P63/mmc WSe2(0001) on R-3c Ga2O3(0001) was studied in r2SCAN+rVV10 with HSE06 band edges, where its band offset VBM(film) − VBM(substrate) equals 2.14 eV and its band offset CBM(film) − CBM(substrate) equals -1.08 eV.
Within r2SCAN+rVV10 with HSE06 band edges, the InSe (0001) (P6<sub>3</sub>/mmc)/La<sub>2</sub>O<sub>2</sub>S (0001) (P-3m1) heterojunction is found to have a band offset VBM(film) − VBM(substrate) of -0.201 eV and a band offset CBM(film) − CBM(substrate) of -3.16 eV.
P-3m1 Mg3Sb2(0001) on P-3m1 La2O2S(0001), fit 2 was studied in r2SCAN+rVV10 with HSE06 band edges, where its band offset VBM(film) − VBM(substrate) equals 2.68 eV and its band offset CBM(film) − CBM(substrate) equals -0.881 eV.
the CaCl<sub>2</sub> (110) (Pnnm)/KErS<sub>2</sub> (10-14) (R-3m) heterojunction was studied in r2SCAN+rVV10 with HSE06 band edges (remark: 4f levels left out), where its band offset VBM(film) − VBM(substrate) equals -1.98 eV and its band offset CBM(film) − CBM(substrate) equals 1.87 eV.
Fm-3m NaI(110) on P-31m PbSb2O6(10-11) was studied in r2SCAN+rVV10 with HSE06 band edges, where its band offset VBM(film) − VBM(substrate) equals 0.707 eV and its band offset CBM(film) − CBM(substrate) equals 1.96 eV.
the CuAlS<sub>2</sub> (101) (I-42d)/LaAlO<sub>3</sub> (110) (Pm-3m) heterojunction, coincidence cell 2 was studied in r2SCAN+rVV10 with HSE06 band edges, where its band offset VBM(film) − VBM(substrate) equals 2.56 eV and its band offset CBM(film) − CBM(substrate) equals 0.824 eV.
Within r2SCAN+rVV10 with HSE06 band edges, the NaF (100) (Fm-3m)/CaF<sub>2</sub> (111) (Fm-3m) heterojunction is found to have a band offset VBM(film) − VBM(substrate) of 0.198 eV and a band offset CBM(film) − CBM(substrate) of -0.459 eV.
the ScTaO<sub>4</sub> (010) (P2/c)/Ge<sub>2</sub>As<sub>2</sub>Te<sub>5</sub> (0001) (P-3m1) heterojunction was studied in r2SCAN+rVV10 with HSE06 band edges, where its band offset VBM(film) − VBM(substrate) equals -3.41 eV and its band offset CBM(film) − CBM(substrate) equals 1.93 eV.
Fm-3m SrF2(110) on R-3m RbYS2(10-14), fit 2 was studied in r2SCAN+rVV10 with HSE06 band edges, where its band offset VBM(film) − VBM(substrate) equals -4.71 eV and its band offset CBM(film) − CBM(substrate) equals 1.14 eV.
Within r2SCAN+rVV10 with HSE06 band edges, the GeTe (11-20) (R3m)/LaAlO<sub>3</sub> (11-20) (R-3c) heterojunction is found to have a band offset VBM(film) − VBM(substrate) of 3.47 eV and a band offset CBM(film) − CBM(substrate) of -1.07 eV.
Within r2SCAN+rVV10 with HSE06 band edges, Fm-3m BaSe(100) on Pnma Sr2Sn(100) is found to have a band offset VBM(film) − VBM(substrate) of -2.55 eV and a band offset CBM(film) − CBM(substrate) of -0.414 eV.
P-3m1 SnSe2(0001) on P-3m1 Pd3P2S8(0001) was studied in r2SCAN+rVV10 with HSE06 band edges, where its band offset VBM(film) − VBM(substrate) equals 0.527 eV and its band offset CBM(film) − CBM(substrate) equals -0.728 eV.
the La<sub>2</sub>O<sub>3</sub> (01-11) (P-3m1)/CdS (10-10) (P6<sub>3</sub>mc) heterojunction was studied in r2SCAN+rVV10 with HSE06 band edges, where its band offset VBM(film) − VBM(substrate) equals -0.622 eV and its band offset CBM(film) − CBM(substrate) equals 2.46 eV.
the MgO (100) (Fm-3m)/GeO<sub>2</sub> (100) (P4<sub>2</sub>/mnm) heterojunction was studied in r2SCAN+rVV10 with HSE06 band edges, where its band offset VBM(film) − VBM(substrate) equals 0.263 eV and its band offset CBM(film) − CBM(substrate) equals 3.21 eV.
Within r2SCAN+rVV10 with HSE06 band edges, the CuGaSe<sub>2</sub> (110) (I-42d)/AlAs (110) (F-43m) heterojunction is found to have a band offset VBM(film) − VBM(substrate) of 0.199 eV and a band offset CBM(film) − CBM(substrate) of -0.417 eV.
Fm-3m K2PdCl6(111) on Fd-3m Ge(111) was studied in r2SCAN+rVV10 with HSE06 band edges, where its band offset VBM(film) − VBM(substrate) equals -1.30 eV and its band offset CBM(film) − CBM(substrate) equals 0.168 eV.